Computed values

| Compound | System | Theory | Result |
|---|---|---|---|
| diamond cubic Si | Zn–Li defect pair (Zn_Si–Li_i), charge 0, nearly C3v symmetry, atom: the defect's Li, with 1 Zn and 9 Si as neighbours | PBEsol at r²SCAN's lattice | highest local vibrational mode (LVM) frequency with only this atom allowed to move (64-site supercell, single-k-point sampling) 418 cm^-1 |
| zincblende GaAs | B–H defect pair (B_Ga–H_i), charge -1, C3v symmetry, atom: the defect's H, with 1 B as neighbours | r2SCAN | Einstein frequency along the stiffest axis (all other atoms fixed) 2360 cm^-1; Einstein-oscillator wavenumber ν̃_E for one atom vibrating along its second-stiffest axis in an otherwise rigid lattice 986 cm^-1; Einstein-oscillator wavenumber ν̃_E for one atom vibrating along its axis of smallest force constant in an otherwise rigid lattice 985 cm^-1 |
| zincblende GaP | H–H defect pair (H_i–H_i), charge 0, D2d symmetry, atom: one of the defect's two H, with 1 H as neighbours | r2SCAN | Einstein frequency along the stiffest axis (all other atoms fixed) 2943 cm^-1; Einstein-oscillator wavenumber ν̃_E for one atom vibrating along its second-stiffest axis in an otherwise rigid lattice 733 cm^-1; Einstein-oscillator wavenumber ν̃_E for one atom vibrating along its axis of smallest force constant in an otherwise rigid lattice 394 cm^-1 |
| zincblende BAs | interstitial H (H_i), charge +1, Cs symmetry, atom: the defect's H, with 1 B and 1 As as neighbours | r2SCAN | Einstein frequency along the stiffest axis (all other atoms fixed) 2292 cm^-1; Einstein-oscillator wavenumber ν̃_E for one atom vibrating along its second-stiffest axis in an otherwise rigid lattice 754 cm^-1 |